First-principles data

An O atom (bonded to 2 In, 1 Ga and 1 Zn; 3.03 Å from the defect) at interstitial H (charge -1; as a hydroxyl; nearest metals Zn at 2.4 Å, Zn at 2.5 Å, Zn at 2.6 Å, In at 2.6 Å and Ga at 2.8 Å) in amorphous InGaZnO4 was studied in r2SCAN (remark: not checked against measurements; a learned potential made the glass; it may ionize in a larger cell; metals trap two of the electrons, and in HSE06 such forms are almost never as stable as charge +1; without the cell's charged background, about 0.2 eV higher per unit of positive charge; with the core hole its sign may differ), where its initial-state O 1s core-level shift (CLS) from the mean O binding energy in the defect-free film equals -0.04 eV and its initial-state ΔBE(O 1s) vs. the same atom without the defect equals -0.06 eV.
An O atom (bonded to 1 In and 2 Ga; 3.73 Å from the defect) at interstitial H (charge -1; as a hydroxyl; nearest metals Ga at 2.3 Å, In at 2.5 Å, In at 2.8 Å, In at 3.1 Å and In at 3.4 Å) in amorphous indium gallium oxide with an atomic In:Ga ratio of 1:1 was studied in r2SCAN (remark: not checked against measurements; a learned potential made the glass; metals trap two of the electrons, and in HSE06 such forms are almost never as stable as charge +1; includes a lasting rearrangement of the glass; without the cell's charged background, about 0.2 eV higher per unit of positive charge; with the core hole its sign may differ), where its initial-state O 1s core-level shift (CLS) from the mean O binding energy in the defect-free film equals 0.58 eV and its initial-state ΔBE(O 1s) vs. the same atom without the defect equals 0.04 eV.
Within r2SCAN, an O atom (bonded to 2 Ga and 1 Zn; 3.19 Å from the defect) at an O vacancy (charge 0; the missing O was bonded to 3 Ga; nearest metals Ga at 1.6 Å, Ga at 1.7 Å, Ga at 2.4 Å, Ga at 2.8 Å and Ga at 3.2 Å) in In-Ga-Zn oxide (amorphous, 1:4:1 metal atomic ratio) (remark: not checked against measurements; a learned potential made the glass; with the core hole its sign may differ) is found to have an initial-state O 1s core-level shift (CLS) from the mean O binding energy in the defect-free film of -0.13 eV and an initial-state ΔBE(O 1s) vs. the same atom without the defect of -0.29 eV.
Within r2SCAN, an O atom (bonded to 1 In, 1 Ga and 1 Zn; 3.46 Å from the defect) at interstitial H (charge -1; as H on metal; nearest metals In at 2.0 Å, In at 2.0 Å, In at 2.5 Å, In at 3.0 Å and Zn at 3.1 Å) in amorphous In-Ga-Zn oxide (In:Ga:Zn = 10:1:1) (remark: not checked against measurements; a learned potential made the glass; usually not the lowest form at this charge; without the cell's charged background, about 0.2 eV higher per unit of positive charge; with the core hole its sign may differ) is found to have an initial-state O 1s core-level shift (CLS) from the mean O binding energy in the defect-free film of -0.12 eV and an initial-state ΔBE(O 1s) vs. the same atom without the defect of -0.01 eV.
Within r2SCAN, an O atom (bonded to 4 Zn; 3.86 Å from the defect) at interstitial H (charge -1; as a hydroxyl; nearest metals Zn at 2.4 Å, Zn at 2.4 Å, In at 2.6 Å, Zn at 2.7 Å and Zn at 2.7 Å) in amorphous In-Ga-Zn oxide (In:Ga:Zn = 1:3:6) (remark: not checked against measurements; a learned potential made the glass; metals trap two of the electrons, and in HSE06 such forms are almost never as stable as charge +1; without the cell's charged background, about 0.2 eV higher per unit of positive charge; with the core hole its sign may differ) is found to have an initial-state O 1s core-level shift (CLS) from the mean O binding energy in the defect-free film of -0.20 eV and an initial-state ΔBE(O 1s) vs. the same atom without the defect of -0.02 eV.
Within r2SCAN, an O atom (bonded to 3 Ga; 2.89 Å from the defect) at an O vacancy (charge 0; the missing O was bonded to 3 Ga; nearest metals Ga at 1.7 Å, Ga at 1.9 Å, Ga at 3.1 Å, Ga at 3.2 Å and Ga at 3.7 Å) in amorphous-phase Ga₂O₃ (remark: not checked against measurements; a learned potential made the glass; includes a lasting rearrangement of the glass; with the core hole its sign may differ) is found to have an initial-state O 1s core-level shift (CLS) from the mean O binding energy in the defect-free film of -0.69 eV and an initial-state ΔBE(O 1s) vs. the same atom without the defect of -0.09 eV.
An O atom (bonded to 2 In and 2 Zn; 3.62 Å from the defect) at an O vacancy (charge 0; the missing O was bonded to 4 In; nearest metals In at 1.8 Å, In at 2.0 Å, In at 2.8 Å, In at 2.8 Å and In at 3.7 Å) in amorphous In-Zn oxide (In:Zn = 5:1) was studied in r2SCAN (remark: not checked against measurements; a learned potential made the glass; the structure isn't a minimum in HSE06; it may ionize in a larger cell; includes a lasting rearrangement of the glass; with the core hole its sign may differ), where its initial-state O 1s core-level shift (CLS) from the mean O binding energy in the defect-free film equals 0.12 eV and its initial-state ΔBE(O 1s) vs. the same atom without the defect equals -0.26 eV.